Q: What does r2SCAN meta-GGA give for Ta_Cu in a-Cu50Ta50 (arithmetic mean over sites) (remark: not checked against measurements; a learned potential made the glass; only 1 site gave a value; sites were chosen for an easy hop of the host's atom)?
A: The binding energy to a neighbouring Cu vacancy (positive if they attract) is -0.17 eV.